Calculated properties

crystal, symmetry, case, functional, lowest optical phonon at the zone centre (negative if imaginary) [cm⁻¹]
MgNi2In, Fm-3m, same cell size and shape as MgAg2In, PET-OMat-S (machine-learned potential), -55.08